First-principles data

DFT-PBEsol run on a single Ta adatom on Ir(110) finished: minimum adatom–Ir distance in the ground-state adsorption geometry = 2.50 Å, height h at the preferred adsorption site, above the top atom of the clean surface = 1.27 Å, QTAIM (Bader) charge at the minimum-energy site = 1.22 e, magnitude of the adatom's Hirshfeld magnetic moment (spin only) at the lowest-energy site = 0.00 μB
PBEsol on HSE06 geometries run on HfSiO4 [I41/amd], titanium–silicon defect pair (Ti_Hf–Si_Hf), charge +1, spin 1/2, about C1 symmetry, nucleus: Ti with 7 O at 1.88 to 2.17 Å, part of the defect, 5.41 Å from the atom with the most spin (remark: not checked against measurements) finished: nuclear quadrupole coupling constant CQ of ⁴⁷Ti = 20.9 MHz
PBEsol on r2SCAN+rVV10 geometries run on zero-bias MIM junction of FE ZrO2(001) (Pca2_1) with Pt(111) on both sides, 8-cation-layer monodomain film, abrupt interfaces, face-centered cubic platinum strained to match, cubic fluorite as the polarization reference (remark: the same calculation in HSE06 missed its lab check; the electrode is strained by up to 5.3%; an electrode reconstructed) finished: hole barrier Φh at the interface with positive bound polarization charge = 1.24 eV
PBEsol ΔSCF on HSE06 geometries run on a-Al2O3/a-InGaZnO4 stack, O atom (bonded to 3 Al at 1.73 to 1.90 Å; 4.3 Å from the defect's centre; 2.1 Å into the amorphous Al2O3 from the interface) at an O vacancy with 2 N in place of 2 O beside it (charge 0; 0.6 Å into the amorphous InGaZnO4 from the interface) in a stack (remark: atoms' shifts narrowly missed their lab check; one small model of the interface; includes a wider rearrangement of the stack) finished: O 1s binding energy shift with respect to the same atom without the defect = 0.05 eV, O 1s chemical shift due to initial-state effects, relative to the same atom in the defect-free system = 0.16 eV, final-state (screening) contribution to the O 1s binding energy shift relative to the same atom in the defect-free structure = -0.11 eV
r2SCAN on HSE06 geometries run on rutile SnO2 [P42/mnm], Al on Sn's site next to N on O's site, charge -1, spin 1/2, about C2v symmetry, nucleus: Sn with 6 O at 2.04 to 2.07 Å, 4.78 Å from the atom with the most spin (remark: the isotropic part lacks core polarization) finished: Fermi contact term of the ¹¹⁹Sn hyperfine interaction = 42.3 MHz, anisotropic ¹¹⁹Sn hyperfine coupling constant b (A∥ = a + 2b) = 0.86 MHz
HSE06 on r2SCAN geometries run on amorphous indium gallium oxide with an atomic In:Ga ratio of 1:1, O atom (bonded to 3 Ga at 1.82 to 1.97 Å), defect-free quenched configuration #5 (remark: such values missed their lab check; a learned potential made the glass) finished: ¹⁷O QCC (C_Q) = 4.82 MHz
transition-state theory on r2SCAN on r2SCAN+rVV10 geometries run on amorphous GeSe2, one CH4 molecule (remark: not checked against measurements; a learned potential made the glass; uncertain by an order of magnitude or more; a real film may be far more permeable; in some cells the gas only turns or shifts at the saddle, or the barrier is only a lower bound for its path, or a lower path may be missing) finished: log10 P (P in mol m⁻¹ s⁻¹ Pa⁻¹, dilute gas, 25 °C, median of 5 cells) = -34.5, log10 P (P in mol m⁻¹ s⁻¹ Pa⁻¹, dilute gas, 200 °C, median of 5 cells) = -27.1, log10 P (P in mol m⁻¹ s⁻¹ Pa⁻¹, dilute gas, 400 °C, median of 5 cells) = -23.3
RPBE//r2SCAN+rVV10 run on hydroxylated monoclinic ZrO2(-111) surface bearing 4.5 bridging OH per nm², reaction O-H* + Zr(NEt2)4 → O-Zr(NEt2)3* + HNEt2 (first ligand exchange), lateral cell size 1.33 nm² (remark: not checked against measurements) finished: final-state energy with the by-product desorbed, referenced to the isolated reactants = -0.23 eV, reaction energy from separated reactants to separated products at the most favorable site found = -0.21 eV, energy of reaction with all products still adsorbed, relative to the isolated reactants = 1.18 eV